Calculated properties

[LDA on r²SCAN+rVV10 geometries] unsupported 6-cation-layer (010) slab cleaved from ferroelectric o-ZrO2 (Pca21), 2 Y_Zr (top cation layer) + 1 V_O per 2×1 cell, cell area 54 Å², clean slab, polar axis ∥ [001] (remark: not checked against measurements): energy of solution of cubic bixbyite Y2O3 with formation of monoclinic ZrO2 = -0.192 eV per Y, vacuum-level step change ΔΔE_vac (doped minus undoped, dopant side minus opposite side) = -1.40 eV
[LAK on r²SCAN geometries] amorphous indium gallium zinc oxide with an atomic ratio of In:Ga:Zn = 2:1:2, Zn atom (bonded to 4 O; 2.49 Å from the defect) at interstitial H (charge -1; as a hydroxyl; nearest metals Zn at 2.3 Å, Zn at 2.4 Å, In at 2.4 Å, Zn at 2.5 Å and Ga at 3.3 Å) (remark: such values missed their lab check; a learned potential made the glass; it may ionize in a larger cell; metals trap two of the electrons, and in HSE06 such forms are almost never as stable as charge +1; the sign means little, as η is near 1): ⁶⁷Zn C_Q = -17.3 MHz
[G0W0@ωB97X-D3(BJ)//ωB97X-D3(BJ)] gaseous AsH(vinyl), name: hydrido(vinyl)arsenic (remark: not checked against measurements): binding energy of occupied level 13 counted down from the HOMO, degenerate levels counted once = 24.6 eV
[HSE06 on r²SCAN geometries] amorphous InGaZnO4, O atom (bonded to 2 In and 1 Ga; 3.75 Å from the defect) at an O vacancy holding one H (charge -1; as H on metal; the missing O was bonded to 3 In; nearest metals In at 1.7 Å, In at 1.8 Å, In at 2.2 Å, Zn at 3.1 Å and In at 3.2 Å) (remark: such values missed their lab check; a learned potential made the glass; it may ionize in a larger cell; metals trap two of the electrons, and in HSE06 such forms are almost never as stable as charge +1): ¹⁷O quadrupole coupling constant (C_Q) = 6.04 MHz
[RPBE ΔSCF on r²SCAN+rVV10 geometries] bare Ru(0001), O atom (bonded to C and Hf, and to Ru of the surface) of intact adsorbed Hf(MeCp)2Me(OMe), coverage 0.63 per nm² (remark: not checked against measurements; partly dissociated, with a bond stretched by over 18%; at best metastable, as a reacted form is lower): core-level O 1s binding-energy shift (relative to O bonded to C and Hf in gaseous Hf(MeCp)2Me(OMe), after adding the adsorbate-free surface's work function) = 0.23 eV
[r²SCAN+rVV10] initially bare InP(110), after adsorbing 8.2 O per nm², removal of one surface atom as PO(g), 1.47 nm² cell (remark: not checked against measurements; a rebuilt layer, which a real surface needn't reach; an upper bound): ΔE_rem (minimum over sites found, any ligands supplied by the surface) = 5.02 eV
[PBEsol ΔSCF on r²SCAN geometries] monoclinic ZrO2 in P21/c, Ta on Zr's site next to interstitial H, charge 0, atom: Ta with 1 H at 1.75 Å and 7 O at 1.96 to 2.31 Å, part of the defect (remark: such values missed their lab check, which had only other elements; the frozen core may make Ta's shifts 10 to 20% too large): ΔE_B(Ta 4f) relative to Ta_Zr (q = +1) = -0.95 eV
[r²SCAN+rVV10//rev-vdW-DF2] N2H4* dissociation to NH2NH* and H* on the Rh(111) surface at a Cp precoverage of 1.9 nm⁻², surface cell area 1.57 nm² (remark: not checked against measurements; the slab's lower magnetic state isn't used): surface reaction energy ΔE, each adsorbate in its own cell = -0.53 eV
[PBEsol] α-cristobalite SiO2(101) surface with 4.9 single silanol groups per nm², band of the O-H stretch of OH bonded to Hf and Si (one mode per cell) at the reacting site after the step O-HfCl3* + O → O-HfOCl2* + Cl (earlier: HfCl4 binds at O-H and loses Cl as HCl), cell area 1.6 nm² (remark: not checked against measurements; the product may have lower forms): IR intensity per cell with the field normal to the surface = 6.0 km/mol
[r²SCAN molecular dynamics] clean Si(100)-p(2×2) (buckled dimers) + 1.7 HCl/nm², recoil ejection of SiCl from the surface, recoil: 9.443 eV to whole SiCl, direction: outward normal, Si-Si bonds to surface: 3, depth of group's Si below highest atom: 1.94 Å, cell: 1.18 nm², temperature: 0 K, one trajectory: outward z-displacement of SiCl at time 124 fs = 3.50 Å, outward z-displacement of SiCl at time 168 fs = 4.01 Å
[PBE0-D3(BJ)/SMD//B3LYP-D4] water-induced Si–Cl bond scission in the Si(SiH3)3–Cl cluster model of post-halogen-etch Si in aqueous media, in neat water with 6 additional explicit waters, direct route without adduct formation (remark: this method missed its lab check): Gibbs free energy of activation ΔG‡ at 25 °C for the greatest climb from the reactants or any previously reached minimum = 34.5 kJ/mol, log10 of the reaction rate per bond in 1/s from the Eyring equation for pure water at 25 °C = 6.7
[rev-vdW-DF2] unmodified copper (110), ordered monolayer of the thiol C4H10S (R-SH → RS* + ½ H2, R = butyl), 5.58 molecules per square nanometre, with 1 in the computational cell (remark: this kind of calculation missed its lab check; without the metal adatoms that real thiolates bind; such changes were mostly too negative; a thicker slab binds a little more weakly): Φ_coated − Φ_uncoated = -0.71 eV
[r²SCAN] 4H-silicon carbide, O–F complex (O_i–F_C), 4H polytype, charge 0, Cs symmetry, local vibrational mode: the only one, an asymmetric Si-O-Si stretch (remark: may lie within the host's longitudinal optical band): harmonic wavenumber shift Δν on substituting ¹⁸O for ¹⁶O at the defect's oxygen site = -38.7 1/cm
[DD-PBE0 on HSE06 geometries] monoclinic gallium(III) oxide, Ca–Al complex (Ca_Ga–Al_Ga), charge +1, spin 1, on the Ga site with 6 O at a mean 2.00 Å and the Ga site with 6 O at a mean 2.00 Å, about C1 symmetry, nucleus: Ga with 4 O at 1.80 to 1.92 Å, 3.86 Å from the atom with the most spin (remark: the isotropic part lacks core polarization): A_iso(⁶⁹Ga) = -36.3 MHz, ⁶⁹Ga anisotropic hyperfine parameter b (A∥ = a + 2b) = 0.96 MHz
[PBEsol on HSE06 geometries] zinc-blende SiGe, Mn substituting for Si, an ordered alloy, charge -2, spin 5/2, about Td symmetry, nucleus: Mn with 4 Ge at 2.46 Å, part of the defect and with the most spin (remark: not checked against measurements): nuclear quadrupole coupling constant of ⁵⁵Mn = 0.00 MHz
[rev-vdW-DF2] HMe-amd adsorbed on Al-terminated Ni2Al3(10-11), HMe-amd: N,N'-dimethylacetamidine: vibrational zero-point energy change accompanying adsorption = 0.06 eV, Bader net charge Q_ads = -1.67 e, work-function difference between the surface with and without the adsorbate, one adsorbate per 1.21 nm² = -0.70 eV, highest harmonic wavenumber of the adsorbate = 3276 1/cm
[DD-PBE0 on HSE06 geometries] alpha-aluminum oxide in R-3c, no. 167, La–Ga complex (La_Al–Ga_Al), charge +1, spin 1/2, about C1 symmetry, nucleus: La with 10 O at 2.14 to 3.04 Å, part of the defect, 4.16 Å from the atom with the most spin (remark: the isotropic part lacks core polarization): isotropic part of the ¹³⁹La hyperfine tensor = 43.2 MHz, b(¹³⁹La) (A∥ = a_iso + 2b) = 34.3 MHz
[optB88-vdW//rev-vdW-DF2] the reaction CH2C(O)CHC(CH2)O* → CH2C(O)CHC(CH)O* + H* on Al/Ru-terminated RuAl(110) (remark: the same calculation in rev-vdW-DF2 missed its lab check): E_TS − E_IS, with the adsorbed reactant as initial state = 0.35 eV
[TASK on r²SCAN geometries] substitutionally Ga-doped w-CdS (P6₃mc), Ga_Cd at 1.39% site fraction of the Cd sublattice, 2.8×10²⁰ cm⁻³, periodically arranged neutral impurities, cell dimensions from r2SCAN+rVV10 for the undoped crystal, no spin-orbit interaction (remark: not checked against measurements): energy shift of the top of the valence band on doping, with the cores of the host atoms lined up = -0.024 eV, Bloch spectral weight of the VB edge = 98 %, Ga character of the VBM = 0.0 %, doping-induced conduction band edge shift (aligned at the host cores) = -0.085 eV, conduction-band-edge spectral weight after doping = 96 %, atom-projected weight of Ga at the conduction band edge E_C = 3.1 %
[RPBE ΔSCF on r²SCAN+rVV10 geometries] NH-terminated TiN(111) (1 ML of NH on the sites of the next N layer), surface Ti atom (bonded to 3 N, and to 2 O of the adsorbate; 0.8 Å above the adsorbate-free surface's top heavy atom) beside intact adsorbed O2, surface coverage 1.08 nm⁻² (remark: its lab check passed, but had no case like this; an idealized termination; its calibration, in a metal, may not carry over; a bond of the surface opens): Ti 2p3/2 core-level binding energy relative to E_F (calibrated against one experimental peak) = 455.50 eV
[G0W0@ωB97X-D3(BJ)//ωB97X-D3(BJ)] gaseous GeMe2(NH2), name: amidodimethylgermanium (remark: not checked against measurements): binding energy of occupied level 7 counted down from the HOMO, degenerate levels counted once = 12.3 eV, binding energy of occupied level 8 counted down from the HOMO, degenerate levels counted once = 14.0 eV, binding energy of occupied level 9 counted down from the HOMO, degenerate levels counted once = 14.4 eV, binding energy of occupied level 10 counted down from the HOMO, degenerate levels counted once = 16.2 eV, binding energy of occupied level 11 counted down from the HOMO, degenerate levels counted once = 16.2 eV, binding energy of occupied level 12 counted down from the HOMO, degenerate levels counted once = 16.6 eV
[r²SCAN+rVV10] (01-12) GaF3 with one additional GaF3 unit, reaction Ga(HCOO)2* + F* → GaF(HCOO)2(g) at the added Ga atom (originally bonded to 6 F), 2.01 nm² surface cell (remark: not checked against measurements; a state may be metastable): energy cost of releasing the etch product from the surface into the gas phase = 3.65 eV
[harmonic transition-state theory on optB88-vdW//rev-vdW-DF2] surface decomposition of CH2CCH2* to CH2CCH* + H* on the Al termination of NiAl(100) (remark: the same calculation in rev-vdW-DF2 missed its lab check on barriers): log10(k_1/s⁻¹), forward step, T = 200 °C = 3.8, log10(k_1/s⁻¹), forward step, T = 300 °C = 5.4, log10(k_1/s⁻¹), forward step, T = 400 °C = 6.5, log10 of the reverse reaction rate per site in s⁻¹ at unit coverages and 300 °C = 2.3, log10 of the reaction probability per gas-surface collision at 300 °C = 0.0
[RPBE ΔSCF on r²SCAN+rVV10 geometries] W(110) (clean surface), surface W atom (bonded to 10 W, and to N of the adsorbate; 0.1 Å above the adsorbate-free surface's top heavy atom) beside intact adsorbed NEt3, surface coverage 0.88 nm⁻² (remark: its lab check passed, but had no case like this): W 4f7/2 core-level binding energy relative to E_F (calibrated against one experimental peak) = 31.29 eV, W 4f7/2 binding energy shift relative to the substrate peak = -0.10 eV